Calculated properties

monoclinic CaMo2O10P2 (C2/c) was studied in r2SCAN+U, where its convex hull distance ΔE_hull equals 3 meV/atom and its D_calc equals 4.19 g/cm³. monoclinic NiMgP2O7 (C2) was studied in r2SCAN+U, where its avg. Bader vol. (Mg) equals 5.0 Å3, its avg. Bader vol. (Ni) equals 9.4 Å3, its avg. Bader vol. (P) equals 2.6 Å3 and its avg. Bader vol. (O) equals 13.8 Å3. Within r2SCAN+rVV10 shifted to the HSE06 gap, rhombohedral PuCe3Rb4S8 (R-3m) is found to have a refractive index at 589 nm (E ⊥ c) of 2.15 and an index of refraction for c-polarized light (589 nm) of 1.99. tetragonal Co2Mg2P (P4/mbm) was studied in r2SCAN, where its average Bader charge of Mg equals 1.56 e, its average Bader charge of Co equals -0.98 e and its average Bader charge of P equals -1.17 e.